Q: What does CCSD(T)//PBE0-D3(BJ) give for the gas-phase reaction Cu(dmamp) → Cu + dmamp (dmamp: 1-dimethylamino-2-methyl-2-propoxo) (remark: not checked against measurements; the program warned about an electronic state)?
A: The bond-breaking enthalpy at 298 K is 348.6 kJ mol⁻¹.

Q: What does CCSD(T)//PBE0-D3(BJ) give for the gas-phase reaction Ga(OAc)3 → Ga(OAc)2 + OAc (remark: not checked against measurements; the program warned about an electronic state)?
A: The bond-breaking enthalpy at 298 K is 461.8 kJ mol⁻¹.